Formula & Space group & Case & Theory & Remark & Result \\
\hline
alpha-Ga₂O₃ & - & substitutional Zn impurity at the Ga site, charge +1, 2 unpaired electrons, no free-carrier scattering, 1e20 defects/cm³ & r2SCAN + T-matrix and Boltzmann transport & this method missed its lab check on dopants that give free carriers; the defect's scattering is probably a little low; leaves out scattering by the defect's spin or reorientation; the change in the bonds probably reaches beyond the atoms calculated; sensitive to a small gap between the defect's levels & mean defect-induced phonon scattering rate at 1.5 THz 1.0 ns⁻¹; mean defect-induced phonon scattering rate at 2 THz 3.2 ns⁻¹; mean defect-induced phonon scattering rate at 3 THz 24 ns⁻¹; mean defect-induced phonon scattering rate at 4 THz 57 ns⁻¹; mean defect-induced phonon scattering rate at 6 THz 50 ns⁻¹; mean defect-induced phonon scattering rate at 8 THz 120 ns⁻¹ \\
ZnInGaO₄ & No. 160 & substitutional Sc impurity at the Ga site, ordered model, neutral, 1e20 defects/cm³ & HSE06 (partly with r2SCAN force constants) + T-matrix and Boltzmann transport & the same calculation in r2SCAN missed its lab check; the real, disordered material conducts heat much less well & mean defect-induced phonon scattering rate at 0.5 THz 0.0018 ns⁻¹ \\